Simulation summary

Formula & Symmetry & Method & Average distance d_avg from Zr to the 7 nearest atoms [Å] & Average distance d_avg from Hf to the 7 nearest atoms [Å] \\
\hline
HfZrMoO₆ & Cm & DFT-r2SCAN & 2.163 & 2.144 \\